DFT results

Crystal, Symmetry, Case, Functional, N(E) within ~0.4 eV of EF [states/eV per atom]
Mg7YZn5, C2, "Ga-on-Zn substitution (12-fold site), 1 in 10", SOGGA, 0.314